First-principles data

B3LYP-D4/C-PCM with no outer waters run on [Cr(NH3)4(H2O)2]³⁺ in aqueous solution, octahedral, S = 3/2 finished: d(O–H) of the most positively charged hydrogen = 0.973 angstrom, zero-point vibrational energy = 545.6 kJ mol⁻¹, coordination number of the Cr center = 6
B3LYP-D4/C-PCM with no outer waters run on [Ga(NH2OH)(OH)(H2O)4]²⁺(aq), octahedral, singlet, ligand bound by 1 O on N, protonated at amine N; ligand, in any protonation state: hydroxylamine finished: d(O–H) of the most positively charged hydrogen = 0.973 angstrom, zero-point vibrational energy = 414.2 kJ mol⁻¹, coordination number of the Ga center = 6